DFT results

| crystal | space group | method | result |
|---|---|---|---|
| Sr₃Ir₇Zn₂ | R3̄m | r2SCAN | abs(m_spin) on Ir (SOC) 0.00 μ_B; total spin magnetic moment with spin-orbit coupling 0.00 μB per formula unit |
| Li2SrOsCl8 | P-1 | r²SCAN+rVV10 | abs(m_spin) on Os (SOC) 1.05 μ_B |
| NiPt₄ | I4/m | r2SCAN | abs(m_spin) on Ni (SOC) 1.01 μ_B; abs(m_spin) on Pt (SOC) 0.32 μ_B; total spin magnetic moment with spin-orbit coupling 2.17 μB per formula unit |
| NaPu₂Br₆ | R3 | r²SCAN+U | abs(m_spin) on Pu (SOC) 5.05 μ_B; total spin magnetic moment with spin-orbit coupling 10.74 μB per formula unit |
| BaAgCmSe₃ | Cmcm | r²SCAN+rVV10 | magnitude of the Cm spin magnetic moment with spin-orbit coupling 6.58 μ_B |
| LiPuSn₂Se₄ | P2/m | r²SCAN+rVV10 | abs(m_spin) on Pu (SOC) 4.63 μ_B |
| Mg₂WMoO₆ | P1 | r²SCAN+U | abs(m_spin) on W (SOC) 0.41 μ_B; abs(m_spin) on Mo (SOC) 1.72 μ_B |
| Ba₃Mn₂HfO₉ | P6₃/mmc | r²SCAN+U | abs(m_spin) on Mn (SOC) 2.59 μ_B |
| MnPaO₅ | C2/c | r2SCAN | abs(m_spin) on Mn (SOC) 2.28 μ_B; total spin magnetic moment with spin-orbit coupling 2.07 μB per formula unit |
| K2HgF5 | C2/c | r2SCAN | abs(m_spin) on Hg (SOC) 0.34 μ_B |
| Zr₂V₄Sn₃C₃ | C2/c | r2SCAN | abs(m_spin) on V (SOC) 0.75 μ_B |
| SrCrReO₆ | P312 | r²SCAN+U | abs(m_spin) on Cr (SOC) 2.37 μ_B |
| BaZnIrO₅ | C2/c | r2SCAN | abs(m_spin) on Ir (SOC) 0.93 μ_B |
| CsPuBr₂Cl₆ | P1̄ | r²SCAN+rVV10 | abs(m_spin) on Pu (SOC) 2.94 μ_B; total spin magnetic moment with spin-orbit coupling 2.86 μB per formula unit |
| KCoHfS₃ | P2₁/m | r2SCAN | abs(m_spin) on Co (SOC) 1.71 μ_B |
| Yb2Ti(BO3)2 | C2/m | r²SCAN+U | abs(m_spin) on Ti (SOC) 1.28 μ_B |
| Tl₂CeYS₄ | P2/m | r²SCAN+rVV10 | abs(m_spin) on Ce (SOC) 0.97 μ_B; total spin magnetic moment with spin-orbit coupling 0.99 μB per formula unit |
| Ca₂FeIr₃Ge₄ | P4̄m2 | r2SCAN | abs(m_spin) on Fe (SOC) 2.69 μ_B |
| Lu₆NpO₁₂ | R3̄ | r2SCAN | abs(m_spin) on Np (SOC) 0.94 μ_B; total spin magnetic moment with spin-orbit coupling 0.94 μB per formula unit |
| YRh₂Bi | P4/mmm | r2SCAN | abs(m_spin) on Rh (SOC) 0.19 μ_B; total spin magnetic moment with spin-orbit coupling 0.36 μB per formula unit |
| MnPt₇ | Fm3̄m | r2SCAN | abs(m_spin) on Mn (SOC) 4.18 μ_B |
| Ta₆Cr₅Ru | Immm | r2SCAN | abs(m_spin) on Ta (SOC) 0.20 μ_B; total spin magnetic moment with spin-orbit coupling 3.18 μB per formula unit |
| NiPt₄Zn₃ | I4/mmm | r2SCAN | abs(m_spin) on Ni (SOC) 0.98 μ_B |
| Hf2ZrPd3 | P4/mmm | r2SCAN | abs(m_spin) on Zr (SOC) 0.33 μ_B; total spin magnetic moment with spin-orbit coupling 0.46 μB per formula unit |
| Ba2Sb | Pnma | r²SCAN+rVV10 | abs(m_spin) on Ba (SOC) 0.16 μ_B; total spin magnetic moment with spin-orbit coupling 0.98 μB per formula unit |
| Cu₄HgF₁₂ | Immm | r2SCAN | abs(m_spin) on Cu (SOC) 0.95 μ_B |
| GdNi₂Sn₂ | P4/nmm | r2SCAN | abs(m_spin) on Gd (SOC) 7.10 μ_B |
| Ac₃Cu₂CmO₈ | P4mm | r²SCAN+U | abs(m_spin) on Cu (SOC) 0.49 μ_B; magnitude of the Cm spin magnetic moment with spin-orbit coupling 6.11 μ_B |
| NiPdTeO₆ | P4₂nm | r²SCAN+U | abs(m_spin) on Ni (SOC) 1.65 μ_B |
| AcScRuO₆ | P312 | r2SCAN | abs(m_spin) on Ru (SOC) 1.12 μ_B; total spin magnetic moment with spin-orbit coupling 1.99 μB per formula unit |
| Co₄Ir₃ | I4/mmm | r2SCAN | abs(m_spin) on Co (SOC) 2.10 μ_B |
| U(PO₄)F | Pnma | r²SCAN+U | abs(m_spin) on U (SOC) 1.59 μ_B |